DFT results

Calculations on CaCrP2O7 (P-1) with r2SCAN+U yield a shear modulus of 37 GPa and a Young's modulus of 93 GPa.
With DFT-r2SCAN, we obtain for Fe7Ga (I4/mmm) a ratio of the second-greatest to the greatest of the three principal plasma energies of 1, a share of sunlight that a flat surface absorbs of 37 %, a transmittance of daylight through a film 10 nm thick of 27 %, a plasmonic quality −ε1/ε2 at 633 nm of 0.15, a reflectance at 633 nm of 53 % and a contrast of the reflectance between polarisations at 633 nm of 2 points.
Calculations on CsNdZnTe3 (Cmcm) with DFT-HSE06 (remark: 4f levels left out) yield a calculated least direct gap of 2.06 eV.
With r2SCAN, from the Fermi surface, we obtain for Pd4Au3Al (I4/mmm) a mean plasma frequency of 4.42 eV.